First-principles data

3R-zirconium(II) chloride was studied in HSE06, where its calculated smallest valence-to-conduction band separation at the same k-point equals 2.04 eV.
MnNaB2O5 [#15] was studied in r2SCAN+U, where its enthalpy of formation equals -2.43 eV/atom.